First-principles data

1. Ag1 La3 O6 (space group P2/m, monoclinic): r²SCAN harmonic average of the effective mass of holes over crystal directions 2.360 m_e
2. H1 O1 Sc1 Se1 (space group P2<sub>1</sub>/m, monoclinic): r²SCAN harmonic average of the effective mass of holes over crystal directions 0.665 m_e
3. BaMgH2O2At2 (space group Cm): r²SCAN harmonic average of the effective mass of holes over crystal directions 0.932 m_e
4. Ag1 I5 Zn2 (space group P1, triclinic): r²SCAN (remark: doubtful) harmonic average of the effective mass of holes over crystal directions 2.676 m_e
5. LuNbO4 (space group P4/nbm): r²SCAN+D3(BJ)-ATM (remark: doubtful) harmonic average of the effective mass of holes over crystal directions 6.265 m_e
6. K1 N3 (space group R-3m, rhombohedral): mBJ (remark: doubtful) harmonic average of the effective mass of holes over crystal directions 3.829 m_e
7. Cd4ZnSe5 (space group I-4m2): LDA harmonic average of the effective mass of holes over crystal directions 0.135 m_e
8. Br6 In1 Rb1 Sn1 (space group P312, trigonal): GGA-PBEsol (remark: doubtful) harmonic average of the effective mass of holes over crystal directions 5.304 m_e
9. ordered AlAs<sub>0.25</sub>Sb<sub>0.75</sub> (space group Pmm2, orthorhombic): OFR2 (remark: doubtful) harmonic average of the effective mass of holes over crystal directions 0.217 m_e
10. Be1 S2 Zn1 (space group I-42d, tetragonal): GLLB-SC harmonic average of the effective mass of holes over crystal directions 0.487 m_e
11. CsKNb2O6 (space group R3m): LDA harmonic average of the effective mass of holes over crystal directions 1.926 m_e
12. Bi1 In1 S2 (space group R-3m, rhombohedral): HSE06 (remark: doubtful: the gap is so narrow that the bands may be inverted) harmonic average of the effective mass of holes over crystal directions 0.097 m_e
13. CaAl4As4Se (space group R3m): optB88-vdW harmonic average of the effective mass of holes over crystal directions 0.305 m_e
14. CuAlSeTe (space group Cc): r²SCAN+SOC harmonic average of the effective mass of holes over crystal directions 0.322 m_e
15. Cl3 I1 In1 Na1 Rb2 (space group Pm, monoclinic): GGA-PBEsol (remark: doubtful) harmonic average of the effective mass of holes over crystal directions 2.065 m_e
16. Cs1 Li1 O2 Zn1 (space group P3m1, trigonal): GGA-PBEsol harmonic average of the effective mass of holes over crystal directions 1.856 m_e, G<sub>VRH</sub> 39.82 GPa, polycrystalline Young's modulus (Hill) 100.5 GPa, elastic stiffness coefficient c<sub>11</sub> 129.6 GPa, elastic stiffness coefficient c<sub>12</sub> 43.91 GPa
17. S3 Se3 Ti1 Zr2 (space group R3, rhombohedral): MS-B86bl harmonic average of the effective mass of holes over crystal directions 0.280 m_e
18. Au2ZnSiS2Se2 (space group C2): GGA-PBEsol harmonic average of the effective mass of holes over crystal directions 0.642 m_e, G<sub>VRH</sub> 18.96 GPa, polycrystalline Young's modulus (Hill) 50.89 GPa, ν<sub>VRH</sub> 0.342, longitudinal wave speed c<sub>L</sub> in a polycrystal 3.408 km/s
19. Al2NP (space group Pmc21): GGA-PBEsol harmonic average of the effective mass of holes over crystal directions 0.439 m_e, G<sub>VRH</sub> 63.83 GPa, polycrystalline Young's modulus (Hill) 164.2 GPa, ν<sub>VRH</sub> 0.286, Vickers hardness (empirical model) 9.638 GPa
20. NaAlPo2 (space group I4/mcm): GGA-PBEsol (remark: doubtful) harmonic average of the effective mass of holes over crystal directions 0.373 m_e
21. Cd1 Mg2 Se4 Zn1 (space group I-4, tetragonal): r²SCAN harmonic average of the effective mass of holes over crystal directions 0.429 m_e
22. Cd1 Pb3 S1 Se1 Te2 (space group Cm, monoclinic): r²SCAN harmonic average of the effective mass of holes over crystal directions 0.150 m_e
23. As4 Ga5 N1 (space group I-4, tetragonal): r²SCAN+SOC harmonic average of the effective mass of holes over crystal directions 0.133 m_e
24. Cs1 Li1 Se1 (space group P-6m2, hexagonal): PBEsol+D3 (remark: doubtful) harmonic average of the effective mass of holes over crystal directions 1.103 m_e
25. Br6 Ru1 Zr1 (space group P31m, trigonal): r²SCAN+rVV10 (remark: doubtful) harmonic average of the effective mass of holes over crystal directions 7.212 m_e
26. Bi1 Hf1 Rh1 (space group F-43m, cubic): LDA harmonic average of the effective mass of holes over crystal directions 0.266 m_e, G<sub>VRH</sub> 58.36 GPa, polycrystalline Young's modulus (Hill) 155.0 GPa, elastic stiffness coefficient c<sub>11</sub> 229.9 GPa, elastic stiffness coefficient c<sub>12</sub> 110.3 GPa
27. Ag3 S2 Se2 V1 (space group Cmm2, orthorhombic): r²SCAN harmonic average of the effective mass of holes over crystal directions 0.705 m_e
28. Hg1 Na2 Te1 (space group Fm-3m, cubic): r²SCAN harmonic average of the effective mass of holes over crystal directions 0.278 m_e
29. Cs1 Li1 P2 Zn2 (space group P-3m1, trigonal): mBJ harmonic average of the effective mass of holes over crystal directions 0.354 m_e
30. Ga1 Gd3 O6 (space group Cm, monoclinic): GGA-PBEsol (remark: doubtful) harmonic average of the effective mass of holes over crystal directions 1.524 m_e
31. ordered Mg<sub>0.75</sub>Hg<sub>0.25</sub>S (space group P-43m, cubic): vdW-DF-cx harmonic average of the effective mass of holes over crystal directions 0.546 m_e, G<sub>VRH</sub> 16.59 GPa, polycrystalline Young's modulus (Hill) 45.25 GPa, elastic stiffness coefficient c<sub>11</sub> 67.33 GPa, elastic stiffness coefficient c<sub>12</sub> 49.31 GPa
32. C5 Si4 Ti1 (space group P3m1, trigonal): GFN1-xTB (tight binding) harmonic average of the effective mass of holes over crystal directions 1.272 m_e